Simulation summary

The hydrogen-magnesium pair (Hᵢ–Mg(Hf)) in ordered Hf₀.₅Zr₀.₅O₂ in Pc (polar orthorhombic phase, Hf and Zr in alternate (001) planes, charge 0, spin 1/2, about C1 symmetry, nucleus: Zr with 7 O at 2.02 to 2.28 Å, 2.27 Å from the atom with the most spin) was studied in r2SCAN on HSE06 geometries (remark: this charge is never the stable one; the isotropic part lacks core polarization; in a test radical the isotropic part was over 25% off the all-electron value), where its Zr-91 spin-dipolar hyperfine constant A_dip (A∥ = A_iso + 2A_dip) equals 0.28 MHz.